DFT results

formula, space group, system, functional, result
BaYMn2O6, P4/mmm, -, DFT-PBEsol, single-crystal elastic constant C12 125.0 GPa; single-crystal elastic constant C13 109.3 GPa; single-crystal elastic constant C33 319.0 GPa; single-crystal elastic constant C44 102.2 GPa; isotropic Poisson ratio (VRH) 0.262; polycrystalline longitudinal sound velocity 7.016 km s⁻¹
C6 Si5 Zr1, "P-4m2, #115", -, GFN1-xTB (tight binding), calculated minimum direct energy gap 0.904 eV
Cl6 Cs2 Np1, "Fm-3m, #225", -, DFT-PBEsol, density ρ 4.050 g/cm^3; avg. NN distance r_NN 2.838 Å; a-axis lattice constant 10.55 Å; first-shell ⟨d⟩ at the Cl site 2.583 Å
VOF2, Imm2, spins parallel, B3LYP, calculated E_gap 3.63 eV